{"compound": "fluorinated monoclinic HfO2(-111), with 18.3 F per nm²", "system": "C atom (in C2H6In; bonded to 3 H and In; one of 2 alike) of reacted InMe3 (split into C2H6In (on F) and CH3 (on Hf)), coverage 0.76 per nm²", "method": "HSE06 ΔSCF on r2SCAN+rVV10 geometries", "remark": "its lab check passed, but had no case like this; the surface is metastable, as it has a lower form; other products may be lower", "C 1s binding energy (referenced to the vacuum level of the adsorbate-free surface, calibrated to one measured line) [eV]": 290.54}